orthorhombic TiMnFe (Cmcm), no spin / r²SCAN / incompressibility: 238 GPa
tetragonal Ta2Ni2In (P4/mbm) / r²SCAN / V/N: 15.3 Å³/atom
orthorhombic LiBaI3 (Cmcm) / HSE / computed band gap: 4.09 eV
monoclinic KV2H5 (C2/m) / a test of r²SCAN's magnetic order (no splitting calculated) / mean AM spin splitting at the HSE06 level: 0.000 eV
monoclinic Rb2Tl8S5 (C2) / r²SCAN+rVV10 / incompressibility: 21 GPa
SrNiC2 (Amm2) / r²SCAN / V/N: 14.0 Å³/atom
tetragonal KOs2Be4Se2 (P4/mmm) / the learned potential PET-MAD, at its own relaxed structure and not DFT's / relaxed volume (MLIP only): 15.98 Å³/atom / formation energy from geometry optimization with a machine learning interatomic potential alone: -0.309 eV atom⁻¹ / E_hull (ML potential only, no DFT relaxation): 361 meV atom⁻¹
orthorhombic CsMnSeS (Immm) / r²SCAN / shear modulus G: 5 GPa / elastic modulus: 14 GPa
monoclinic Sr2MgP2 (P21/c) / r²SCAN+rVV10 / E_f: -1.23 eV atom⁻¹
Rb4Au4CdTl (C2/m) / r²SCAN / V/N: 36.0 Å³/atom
tetragonal URh2Si2 (I4/mmm) / r²SCAN / max. atomic moment: 2.32 Bohr magnetons / μ_0M_s: 0.00 T / absolute DOS spin polarization at EF: 0.0 % / ferromagnetic stabilization energy relative to the lowest competing magnetic order: -108 meV per magnetic atom [observed: ordered moment = 2 μB (ThCr2Si2 type, for U)]
monoclinic TlSbTe2 (C2/m) / r²SCAN+rVV10 / incompressibility: 28 GPa